First-principles data

Crystal; Space group; Functional; ρ_calc [g cm⁻³]; Mean nearest-neighbour distance [Å]; Lattice parameter a [Å]; b-axis lattice constant [Å]; c-axis lattice parameter [Å]; Angle β between the conventional lattice vectors a and c [°]
monoclinic Sn1 Sr1 Te2; #8; HSE06; 5.315; 3.062; 6.614; 6.545; 6.662; 90.74